{"compound": "Ca2AlSi", "system": "(010)-oriented slab, approximately 11 Å thick, indexed in the ordered unit cell, with Sr on the outermost Ca sites", "method": "HISS", "electron work function [eV]": 3.11}
{"compound": "orthorhombic FrPbBi", "space_group": "Imm2", "system": "(010) surface plane, d_slab = 10.8 Å", "method": "DFT-r2SCAN", "VBM depth below vacuum [eV]": 3.43}
{"compound": "alpha-magnesium sesquicarbide", "system": "(001) surface plane, d_slab = 5.6 Å", "method": "SCAN", "VBM depth below vacuum [eV]": 3.54}
{"compound": "cubic RuCoAl", "space_group": "F-43m", "method": "DFT-r2SCAN", "a-axis lattice constant [Å]": 5.717}
{"compound": "Rh2CoAl4", "space_group": "P4/mmm", "system": "Ag substituting for Rh (site 1 of 2), 1 in 8", "method": "DFT (LDA)", "density of states within about 0.4 eV of the Fermi energy [states/eV per atom]": 0.494}
{"compound": "monoclinic CaTiP2O8", "space_group": "C2/m", "system": "neutral phosphorus self-interstitial, 36-atom simulation cell, with respect to the elemental phases", "method": "DFT-HSE06", "formation energy [eV]": 3.33}
{"compound": "CaPd2Sn", "system": "(100) film, about 8 Å thick (on the ordered crystal's own axes)", "method": "DFT-HSE06", "theoretical band gap Eg [eV]": 0.00}
{"compound": "MgPt3", "space_group": "Cmmm", "system": "Ag substituting for Pt (next to 4 Mg and 8 Pt), 8.33% Ag", "method": "DFT-PBEsol", "density of states within about 0.4 eV of the Fermi energy [states/eV per atom]": 0.604}
{"compound": "monoclinic Na3LiMn2Br4Cl4", "space_group": "Pm", "method": "DFT-HSE06", "formation energy [eV/atom]": -1.69}
{"compound": "hexagonal pentatitanium trisilicide (Ti5Si3)", "space_group": "P63/mcm", "system": "iron-on-silicon substitution, substituted fraction x = 1/12", "method": "DFT-HSE06", "substitutional energy [eV]": 3.88}
{"compound": "trigonal LiBaAlF6", "space_group": "P312", "method": "PET-MAD-S 1.6 (machine-learned potential)", "formation energy [eV/atom]": -3.88}
{"compound": "GdPd2In", "space_group": "Fm-3m", "system": "(110) surface, 4.8 Å film", "method": "PBEsol+SOC", "γ_surf [J m⁻²]": 0.95}